First-principles data

| compound | system | method | remark | O–Si bond length [Å] | oxygen–molybdenum bond distance to the adsorbate [Å] |
|---|---|---|---|---|---|
| dehydrated amorphous SiO$_{2}$ with strained, exposed Si sites and 1.4 free OH/nm² | surface O atom (bonded to Si, and to Mo of the adsorbate; 0.9 Å below the adsorbate-free surface's top heavy atom) beside reacted Mo(NMe2)4 (split into C6H18MoN3 (on O) and C2H6N (on Si)), at a coverage of 0.69/nm² | r2SCAN+rVV10 | one small patch, and a learned potential made the glass; the surface is metastable, as it has a lower form; other products may be lower | 1.57 | 2.15 |